Calculated properties

hexagonal niobium disilicide, (0001) surface, film thickness 11.0 Å by DFT-LDA (remark: doubtful: it includes the strain energy of another functional's geometry) => γ_surf 2.6 J m⁻²
trigonal ordered Al₀.₅Ga₀.₅As (No. 156), (112̄0) surface, film thickness 16.0 Å by PET-MAD-S 1.6 (machine-learned potential) => γ_surf 0.7 J m⁻²